DFT results

According to DFT (PBEsol), the band of the rock of CH3 bonded to N (mixed with the antisymmetric N-C stretch of CH3 bonded to N; the 3rd highest in wavenumber of 3 such; one mode per cell) at the reacting site after the step Zn-O-H* + Hf(NMe2)4 → Zn-O-Hf(NMe2)3* + HNMe2 (earlier: ZnMe2 binds at O-H and loses Me as CH4, then H2O replaces the grafted group's Me with OH, releasing CH4) on α-cristobalite SiO₂(101) surface with 4.9 single silanol groups per nm² (cell area 1.6 nm²) (remark: such values missed their lab check in r2SCAN+rVV10; the product may have lower forms) has a vibrational frequency in the harmonic approximation of 1031 cm^-1.